Calculated properties

| crystal | space group | theory | average bond length from Pt to its 8 closest atoms [Å] | average bond length from Pd to its 8 closest atoms [Å] |
|---|---|---|---|---|
| Pd5PtSn8 | P2/m, monoclinic | DFT (PBEsol) | 2.757 | 2.759 |